Simulation summary

Task: estimate the PBE+D3(BJ) result for CdI2-type HfS2.
Answer: electron effective mass m* 0.56 m₀

Task: estimate the LDA result for a 2D sheet of WCu2S2Se2 (ε_biax = -0.8% in plane).
Answer: electron effective mass m* 1.10 m₀

Task: estimate the PBEsol result for VMgAsO6 [Cm] (ε_[001] = -0.75%, uniaxial).
Answer: electron effective mass m* 2.92 m₀

Task: estimate the PBE result for Ca2TiSiO6 [P4/mmm] (+1% uniaxial strain along [110], other dimensions held).
Answer: electron effective mass m* 0.55 m₀

Q: What does PBE give for BiHfBaNaO6 [F-43m] (uniaxial [110] strain of -2.25%, laterally clamped) (remark: doubtful)?
A: The electron effective mass m* is 0.36 m₀.

Q: What does optB88-vdW give for Ge2Sc2Se2Te3 [Cm]?
A: The electron effective mass m* is 0.74 m₀.

Q: What does GLLB-SC give for Zn2Mg2S3Se [Amm2]?
A: The electron effective mass m* is 0.24 m₀.

Q: What does PBE give for ZnMn2CdTe4 [Cm] (remark: doubtful)?
A: The electron effective mass m* is 0.71 m₀.

Task: estimate the r2SCAN result for Zn2Ca3O5 [R-3m].
Answer: electron effective mass m* 0.37 m₀

Q: What does PBEsol+D3(BJ) give for Li4OS [P-43m]?
A: The electron effective mass m* is 0.41 m₀.

Q: What does optB88-vdW give for pyrite-type SiO2 [Pa-3] (at a pressure of 8 GPa)?
A: The electron effective mass m* is 0.41 m₀.
Experimentally, SiO2 (amorphous) has an electron mass of 0.5 m_e (film, tunnelling effective mass, thermally grown thin oxide, Fowler-Nordheim tunnelling).

Task: estimate the PBE+D3(BJ) result for InCuBr4 [P2/m].
Answer: electron effective mass m* 0.43 m₀

Q: What does LDA give for SnBaO2 [P4/nmm]?
A: The electron effective mass m* is 0.88 m₀.

Q: What does PBE+D3 give for SnSi5C6 [P3m1]?
A: The electron effective mass m* is 0.43 m₀.

Q: What does PBE+D4 give for BiLi6KO6 [R-3m] (ε_[1-100] = +1%, uniaxial)?
A: The electron effective mass m* is 0.49 m₀.

Task: estimate the r2SCAN result for HfY2GeO7 [Cm] (at a pressure of 5 GPa).
Answer: electron effective mass m* 0.61 m₀